DD-RSH-CAM with spin-orbit coupling predicts that Cs2NaBiCl6 [Fm-3m] has a theoretical difference between the lowest direct and fundamental band gaps (E_dir − Eg) in DD-RSH-CAM of 0.34 eV.

DD-RSH-CAM with spin-orbit coupling predicts that CaCsSb [P4/nmm] has a theoretical difference between the lowest direct and fundamental band gaps (E_dir − Eg) in DD-RSH-CAM of 0.12 eV.

DD-RSH-CAM with spin-orbit coupling predicts that MgBrCl [P-3m1] has a theoretical difference between the lowest direct and fundamental band gaps (E_dir − Eg) in DD-RSH-CAM of 0.00 eV.

DD-RSH-CAM with spin-orbit coupling gives Zn4S3 [P-43m] a theoretical difference between the lowest direct and fundamental band gaps (E_dir − Eg) in DD-RSH-CAM of 0.00 eV.

DD-RSH-CAM with spin-orbit coupling gives ZrNCl [R-3m] a theoretical difference between the lowest direct and fundamental band gaps (E_dir − Eg) in DD-RSH-CAM of 0.47 eV.

DD-RSH-CAM gives Na5(N3)Cl4 [C2/m] a theoretical difference between the lowest direct and fundamental band gaps (E_dir − Eg) in DD-RSH-CAM of 0.46 eV.

DD-RSH-CAM with spin-orbit coupling gives tetragonal BiOBr [P4/nmm] a theoretical difference between the lowest direct and fundamental band gaps (E_dir − Eg) in DD-RSH-CAM of 0.21 eV.

DD-RSH-CAM with spin-orbit coupling gives ZnBaBr4 [I41/a] a theoretical difference between the lowest direct and fundamental band gaps (E_dir − Eg) in DD-RSH-CAM of 0.00 eV.

DD-RSH-CAM with spin-orbit coupling predicts that LaKGeSe4 [P21] has a theoretical difference between the lowest direct and fundamental band gaps (E_dir − Eg) in DD-RSH-CAM of 0.09 eV.

DD-RSH-CAM gives Li3VO4 [Pmn21] a theoretical difference between the lowest direct and fundamental band gaps (E_dir − Eg) in DD-RSH-CAM of 0.07 eV.

DD-RSH-CAM with spin-orbit coupling gives Li4TeI2 [R-3m] a theoretical difference between the lowest direct and fundamental band gaps (E_dir − Eg) in DD-RSH-CAM of 0.47 eV.

DD-RSH-CAM predicts that Mg2CaCl6 [P-31m] has a theoretical difference between the lowest direct and fundamental band gaps (E_dir − Eg) in DD-RSH-CAM of 0.00 eV.